{"formula": "ordered Sc₀.₁₂₅Al₀.₈₇₅N", "sg": "Cm", "case": "C_N defect, ordered alloy, site 4b, coordination 3 Al + 1 Sc, mean host bond length 1.91 Å", "xc": "hybrid DFT (HSE06)", "d_min(C–N), q = +5 [Å]": 1.34, "off-center displacement of C (charge state +5) [Å]": 1.65, "d_min(C–N), q = +4 [Å]": 1.46, "off-center displacement of C (charge state +4) [Å]": 1.56, "d_min(C–N), q = +3 [Å]": 1.55, "off-center displacement of C (charge state +3) [Å]": 1.51}
{"formula": "the aqueous conversion of [Ni(C2H4NO2)2(H2O)2] (octahedral, triplet, ligand bound by 2 amine N and 2 carboxyl O) to [Ni(C2H4NO2)2] (square planar, singlet, ligand bound by 2 amine N and 2 carboxyl O)", "case": "balanced by liquid water; ligand, in any protonation state: glycinate", "xc": "PBE0-D3(BJ)/SMD//B3LYP-D4 with no outer waters", "remark": "not checked against measurements", "ΔG° at 25 °C [kJ mol⁻¹]": 37.9}
{"formula": "an interstitial O2 molecule in amorphous In-Ga-Zn oxide (In:Ga:Zn = 1:1:4)", "xc": "HSE06 (relaxed in HSE06)", "remark": "a learned potential made the glass; not checked against measurements, and a related check on crystals missed", "site-to-site spread (1σ) in the 0/-2 transition level for sites next to voids [eV]": 0.12, "site-to-site spread (1σ) in the 0/-1 transition level for sites next to voids [eV]": 0.15, "site-to-site spread (1σ) in the -1/-2 transition level for sites next to voids [eV]": 0.23}
{"formula": "MgCl(OH)⁺ → Cl⁺ + Mg(OH) in the gas phase", "xc": "ωB97M-V//ωB97X-D3(BJ)", "remark": "not checked against measurements", "E_diss at 0 K [eV]": 7.15}
{"formula": "ligand exchange reaction [Zn(C₃H₄N₂)(H₂O)₅]²⁺ + C₃H₄N₂ → [Zn(C₃H₄N₂)₂(H₂O)₄]²⁺ + H₂O in water", "case": "ligand, in any protonation state: pyrazole", "xc": "ωB97M-V/C-PCM//B3LYP-D4 with no outer waters", "remark": "the same calculation in ωB97M-V/SMD missed its lab check", "log10 K_assoc at T = 25 °C": 2.4}
{"formula": "gallium monophosphide (GaP)", "case": "Cᵢ defect, at the lowest point of the migration energy curve", "xc": "DFT (r2SCAN)", "remark": "not checked against measurements", "algebraically smallest eigenvalue of Pij, the elastic dipole tensor, in the 0 charge state (positive if the crystal expands) [eV]": -4.9, "P2 (q = 0), elastic dipole tensor eigenvalue with P1 ≤ P2 ≤ P3 (positive for expansion) [eV]": 5.3, "maximum eigenvalue of the elastic dipole tensor Pij for q = 0 (positive = expansive) [eV]": 15.6}
{"formula": "substitutional F at the O site in amorphous In₂O₃", "case": "O site, originally CN = 4 with r(O–In) = 2.12, 2.12, 2.18, 2.25 Å", "xc": "HSE06 (relaxed in HSE06)", "remark": "a learned potential made the glass; not checked against measurements; one site in one model", "O vacancy filling energy relative to ½F₂ (q = 0 empty, q = +1 filled, EF at the CBM, negative if exothermic) [eV]": -4.79, "O vacancy filling energy relative to ½F₂ (q = +2 empty, q = +1 filled, EF at the CBM, negative if exothermic) [eV]": -4.18}
{"formula": "TaAs", "sg": "I41md", "case": "free-standing 1.72 nm thick (100) film, 10 atomic layers", "xc": "DFT (r2SCAN)", "g(EF), electronic density of states per atom at the Fermi level [states/(eV atom)]": 0.219}
{"formula": "amorphous In-Ga-Zn oxide (In:Ga:Zn = 2:1:1)", "case": "In atom (bonded to 6 O at 2.13 to 2.21 Å), defect-free, quenched sample 5", "xc": "r2SCAN with semicore states", "remark": "such values missed their lab check, which had only other elements; a learned potential made the glass", "¹¹⁵In quadrupolar coupling constant C_Q [MHz]": -89}
{"formula": "aluminium oxide (Al₂O₃)", "case": "O knock-on, α-Al2O3 structure type, 4 coordinating Al atoms, supercell of 190 atoms at 0 K, launched along [1 -0.64 -0.36 -0.5] with 32.6 eV of kinetic energy, 54° from the vector to a coordinating atom, O atom 2.6 Å ahead lying 0.7 Å off the recoil line, individual trajectory", "xc": "RPBE on r2SCAN geometries", "remark": "not checked against measurements", "E_stored (relaxed defect configuration) [eV]": 10.89}
{"formula": "gaseous BiMe", "case": "name: methylbismuth", "xc": "binary-encounter-Bethe (BEB) theory on Hartree-Fock orbitals with an ωB97M-V threshold", "remark": "not checked against measurements", "total electron ionization cross section at 8 eV [Å²]": 0.270, "total electron ionization cross section at 10 eV [Å²]": 1.26, "total electron ionization cross section at 12 eV [Å²]": 2.39, "total electron ionization cross section at 15 eV [Å²]": 3.71, "total electron ionization cross section at 20 eV [Å²]": 5.66, "total electron ionization cross section at 30 eV [Å²]": 7.83}
{"formula": "the reaction SiClF2* → SiClF* + F* on Si-terminated MnP-type RhSi(011) (axes b < a < c)", "xc": "rev-vdW-DF2", "breaking F-Si bond distance at the TS [Å]": 2.00, "transition-state imaginary-mode wavenumber with immobile slab atoms, sign dropped [1/cm]": 68, "net adsorbate charge at the transition state from Bader analysis [e]": -0.35, "ZPE correction to the forward barrier [eV]": -0.03}
{"formula": "Al(N(CH₃)₂)2Cl* → Al(N(CH₃)₂)2* + Cl* on the Al/Ir-terminated IrAl(110) surface", "xc": "RPBE//rev-vdW-DF2", "energy barrier for the surface reaction from the adsorbed initial state [eV]": 0.72, "transition-state energy referenced to the vapor-phase reactant [eV]": -0.61}
{"formula": "gaseous Si(CH2tBu)(OMe)3⁺", "case": "doublet, cation of: trimethoxy(neopentyl)silane", "xc": "ωB97X-D3(BJ)", "net atomic charge of silicon in the Hirshfeld scheme [e]": 0.61, "Hirshfeld charge on the neopentyl ligand [e]": 0.42, "Hirshfeld charge on each methoxy ligand [e]": -0.01, "unpaired spin population on silicon from Hirshfeld analysis": 0.14, "Hirshfeld spin population on the neopentyl ligand": 0.67, "integrated Hirshfeld spin density on each methoxo ligand": 0.08}
{"formula": "bare Cu(111)", "case": "reaction C4H10O3P* → C4H10O2P* + O* at a full inhibitor layer of butylphosphonic acid (bound by BuPO3H2 → PC4H10O3* + ½ H2; 5.4 per nm²), 1.48 nm² cell", "xc": "optB88-vdW//r2SCAN+rVV10", "remark": "r2SCAN+rVV10 missed its lab check on layers' densities and losses; other bonds change too", "activation energy (E_act) [eV]": 2.34}
{"formula": "La₂RhIn₈", "sg": "P4/mmm", "case": "cell and coordinates from the r²SCAN meta-GGA", "xc": "PBEsol + Boltzmann transport with a constant mean free path", "remark": "the same calculation in r2SCAN missed its lab check; so anisotropic that a polycrystal's value can lie far from the mean", "low-field ordinary Hall constant at 295 K for a field applied along the a direction (positive if hole-like) [×10⁻¹⁰ m³/C]": -2.23, "normal Hall coefficient at 295 K in a weak magnetic field parallel to c (negative for n-type conduction) [×10⁻¹⁰ m³/C]": -4.73, "ordinary ⟨RH⟩ (295 K, B → 0, orientation average) [×10⁻¹⁰ m³/C]": -3.06}